Calculated properties

With r2SCAN, we obtain for Ag16Cd8RhSi7O32 [P1] a formation energy of -1.34 eV/atom.

Calculations on Pt3SrGe [P4/nmm] with r2SCAN yield a formation energy of -0.78 eV/atom.